Calculated properties

Formula & Symmetry & System & Theory & Average DOS within approximately ±0.4 eV of the Fermi level [states/eV per atom] \\
\hline
Au2 Ga2 In1 & P6$_3$/mmc & neutral point defect B$_{i}$, 30-atom supercell & r²SCAN & 0.299 \\